monoclinic HfO2 in P21/c, Al on Hf's site next to W on Hf's site, charge -1, spin 1, about C1 symmetry, nucleus: Hf with 7 O at 2.03 to 2.27 Å, 3.3 Å from the atom with the most spin
functional: PBEsol on HSE06 geometries
spin density integrated over the atom's Voronoi cell: 0.006 electrons

α-cristobalite SiO2(101) with 4.9 Q³ silanols/nm², N atom (in C6H20N4Ta; bonded to 2 C and Ta; accepting an H bond from O) of the adsorbed product of the step O-Ta(NMe2)4* + NH3 → O-Ta(NH2)(NMe2)3* + HNMe2 (earlier: Ta(NMe2)5 binds at O-H and loses NMe2 as HNMe2), adsorption density 0.61 nm⁻²
functional: HSE06 ΔSCF on r2SCAN+rVV10 geometries
remark: not checked against measurements; the product may have lower forms
core-level N 1s binding-energy shift relative to N bonded to 2 C and Ta in gaseous Ta(NMe2)5, a mean over 5 such atoms: 1.29 eV